First-principles data

Formula & Symmetry & System & Theory & Remark & Result \\
\hline
Cu2HgSiTe2S2 & C2, monoclinic & substitutional Eu on the Hg site & r²SCAN with HSE06 band edges & - & number of unpaired electrons (q = 0) 7 \\
Cu2HgGeSeS3 & Cm, monoclinic & (11-1) face, outermost layer a half-occupied layer of Hg, subsurface S and Cu, from the bulk band edges & r2SCAN & - & electron affinity (EA) 4.8 eV \\
Pd5SbAs & P4/mmm, tetragonal & (001) face, outermost layer a half-occupied layer of As, subsurface 2 Pd & r2SCAN & - & directionally averaged tensile surface stress 1.9 N/m \\
ScRuGa & Imma & (101) surface, ending in half a plane of Ga over Sc & r2SCAN & - & directionally averaged tensile surface stress 1.8 N/m \\
Cu4NiSi2S7 & P1, triclinic & (1-21) face, outermost layer 2 S (out of 7 S), subsurface Cu4NiSi2, from the bulk band edges & r2SCAN & - & electron affinity (EA) 6.4 eV \\
Ge3O4 & P4_2/mbc, tetragonal & substitutional N on the O site, 8h site at (0.1, 0.62, 0), under the most favorable growth conditions for the defect & r²SCAN with HSE06 band edges & further charges may be stable & E_f(q = 0, EF = E_VBM) 1.50 eV; E_f(q = -1, EF = E_VBM) 2.37 eV \\
BaIr2Si2 & P2_1/c, monoclinic & (110) face, outermost layer Ba, subsurface BaSi & r2SCAN & - & surface energy 1.1 J/m2 \\
monoclinic GaTe & C2/m, monoclinic & missing Te atom, 4i position, fractional coordinates 0.34, 0, 0.32 & DD-RSH-CAM & - & (2+/0) CTL above the VBM 0.13 eV; (2+/0) CTL below the CBM 1.75 eV; (0/−) CTL above the VBM 1.04 eV; (0/−) CTL below the CBM 0.85 eV; (−/2−) CTL above the VBM 1.31 eV; (−/2−) CTL below the CBM 0.57 eV \\
chalcopyrite ZnSiP2 & I-42d & self-trapped hole & r2SCAN & no self-trapped carrier was found & stabilisation energy of the self-trapped state 0.00 eV \\
LiVO2(TeO3) & P2_12_12_1, orthorhombic & missing vanadium atom & r²SCAN with HSE06 band edges & - & number of unpaired electrons (q = +1) 0.00; number of unpaired electrons (q = 0) 1; number of unpaired electrons (q = -1) 2; number of unpaired electrons (q = -3) 0.00; number of unpaired electrons (q = -5) 0.00 \\
Zn2TeSe & P-4m2, tetragonal & Te on the Se site, at the chemical potential limit most favorable to the defect & r²SCAN+rVV10 with HSE06 band edges & - & E_f(q = 0, EF = E_VBM) -0.01 eV \\
wurtzite GaN & P63mc & Ca on Ga's site next to interstitial Be & HSE06 & - & net spin moment at charge +1 0 Bohr magnetons \\
B2 NiAl & - & (111) face, outermost layer a half-occupied layer of Ni, subsurface Al & r2SCAN & - & surface energy 2.1 J/m2 \\
Cu2InAlTe4 & I-42m, tetragonal & In on the Al site, at the chemical potential limit most favorable to the defect & r²SCAN+rVV10 with HSE06 band edges & - & E_f(q = 0, EF = E_VBM) 0.06 eV \\
CoTa2Se5 & Cmcm & - & r²SCAN+rVV10 & - & layer exfoliation energy 20.7 meV/Å^2; exfoliation energy per atom 70 meV atom⁻¹; monolayer density of states at the Fermi level 0.23 per eV per atom; monolayer band overlap 0.38 eV; Φ_monolayer 5.23 eV \\
LiSr2Fe2N3 & C2/c, monoclinic & (110) face, outermost layer a half-occupied layer of N, subsurface LiSrFe & r2SCAN & - & atom-projected moment m of the Fe atoms closest to the surface 2.54 Bohr magnetons \\